| formula | case | theory | remark | result |
|---|---|---|---|---|
| molybdenum (111) surface with adsorbed CN | 1.2 nm² cell | RPBE//rev-vdW-DF2 | the surface itself rearranges | mean energy of formation per adspecies at a surface density of 11.6 nm⁻², relative to CH4(g), NH3(g) and H2(g) 2.25 eV; mean energy of formation per adspecies at a surface density of 15.0 nm⁻², relative to CH4(g), NH3(g) and H2(g) 2.61 eV |
| Al/Ru(10-15) adlayer system with atomic Al | 1.35 nm² cell | rev-vdW-DF2 | not checked against measurements | average formation energy per adsorbate at a coverage of 0.7 nm⁻², relative to bulk Al -1.88 eV; average formation energy per adsorbate at a coverage of 3.0 nm⁻², relative to bulk Al -1.86 eV; average formation energy per adsorbate at a coverage of 5.9 nm⁻², relative to bulk Al -1.84 eV; average formation energy per adsorbate at a coverage of 11.8 nm⁻², relative to bulk Al -1.56 eV; average formation energy per adsorbate at a coverage of 14.8 nm⁻², relative to bulk Al -1.28 eV; average formation energy per adsorbate at a coverage of 17.7 nm⁻², relative to bulk Al -1.06 eV |
| overlayer of P atoms on the mixed Ni/Si termination of NiSi(010) (axes chosen so that b < a < c) | 1.16 nm² cell | rev-vdW-DF2 | not checked against measurements | E_f per adsorbate at 14.7 nm⁻² (average, referenced to PH3(g) and H2(g)) -0.62 eV |
| adlayer of TiCp on Si/Ti-terminated C54-TiSi2(131) (axes a < b < c) | 1.11 nm² cell | r2SCAN+rVV10//rev-vdW-DF2 | not checked against measurements; may be too high, as it was run without spin | integral formation energy per adsorbate at 2.7 nm⁻², Ti(s)/CH4(g)/H2(g) references 3.88 eV; integral formation energy per adsorbate at 3.6 nm⁻², Ti(s)/CH4(g)/H2(g) references 4.19 eV; integral formation energy per adsorbate at 4.5 nm⁻², Ti(s)/CH4(g)/H2(g) references 4.67 eV |
| P adatom overlayer on Co/Si-terminated CoSi2(110) | 1.21 nm² cell | optB88-vdW//rev-vdW-DF2 | not checked against measurements | E_f per adsorbate at 0.8 nm⁻² (average, referenced to PH3(g) and H2(g)) -1.03 eV; E_f per adsorbate at 2.5 nm⁻² (average, referenced to PH3(g) and H2(g)) -0.93 eV; E_f per adsorbate at 4.9 nm⁻² (average, referenced to PH3(g) and H2(g)) -0.87 eV; E_f per adsorbate at 9.9 nm⁻² (average, referenced to PH3(g) and H2(g)) -0.79 eV; E_f per adsorbate at 12.4 nm⁻² (average, referenced to PH3(g) and H2(g)) -0.67 eV; E_f per adsorbate at 14.8 nm⁻² (average, referenced to PH3(g) and H2(g)) -0.51 eV |
| Co(0001) bearing a layer of Co adatoms | 0.85 nm² cell | rev-vdW-DF2 | not checked against measurements | average formation energy per adsorbate at a coverage of 1.2 nm⁻², relative to bulk Co 1.03 eV; average formation energy per adsorbate at a coverage of 18.8 nm⁻², relative to bulk Co 0.02 eV |
| Al/Ir(211) adlayer system with atomic Al | 1.09 nm² cell | rev-vdW-DF2 | not checked against measurements | average formation energy per adsorbate at a coverage of 16.4 nm⁻², relative to bulk Al -1.12 eV |
| atomic carbon overlayer on the molybdenum/nitrogen-terminated (001) facet of beta-phase Mo2N | 1.08 nm² cell | r2SCAN+rVV10//rev-vdW-DF2 | not checked against measurements; the surface itself rearranges; may be far too high, as forms that rebuild the surface were set aside | E_f per adsorbate at 8.3 nm⁻² (average, referenced to CH4(g) and H2(g)) 1.36 eV; E_f per adsorbate at 9.3 nm⁻² (average, referenced to CH4(g) and H2(g)) 1.47 eV; E_f per adsorbate at 11.1 nm⁻² (average, referenced to CH4(g) and H2(g)) 1.90 eV |
| layer of adsorbed (CH3)3CN on Mo/Si-terminated tetragonal MoSi2(110) | 1.25 nm² cell | RPBE//rev-vdW-DF2 | not checked against measurements | mean energy of formation per adspecies at a surface density of 0.8 nm⁻², relative to CH4(g), NH3(g) and H2(g) 3.12 eV; mean energy of formation per adspecies at a surface density of 1.6 nm⁻², relative to CH4(g), NH3(g) and H2(g) 3.32 eV; mean energy of formation per adspecies at a surface density of 2.4 nm⁻², relative to CH4(g), NH3(g) and H2(g) 3.50 eV; mean energy of formation per adspecies at a surface density of 3.2 nm⁻², relative to CH4(g), NH3(g) and H2(g) 3.79 eV |
| an adlayer of PtCp on Si-terminated PtSi(011) (axes b < a < c) | 1.58 nm² cell | optB88-vdW//rev-vdW-DF2 | not checked against measurements; the surface itself rearranges | integral formation energy per adsorbate at 3.8 nm⁻², Pt(s)/CH4(g)/H2(g) references 5.17 eV; integral formation energy per adsorbate at 4.4 nm⁻², Pt(s)/CH4(g)/H2(g) references 5.33 eV |
| CH adlayer on the Ni-terminated δ-Ni2Si(100) surface (lattice parameters b < a < c) | 1.05 nm² cell | r2SCAN+rVV10//rev-vdW-DF2 | not checked against measurements; the surface itself rearranges; at best metastable in rev-vdW-DF2 | E_f per adsorbate at 9.6 nm⁻² (average, referenced to CH4(g) and H2(g)) 2.13 eV |
| O adatom overlayer on Al/Ni-terminated NiAl(110) | 0.94 nm² cell | RPBE//rev-vdW-DF2 | not checked against measurements; lies above a mixture of thinner and denser layers in rev-vdW-DF2 | average formation energy per adsorbate at a coverage of 6.4 nm⁻², relative to gas-phase O2 -2.99 eV |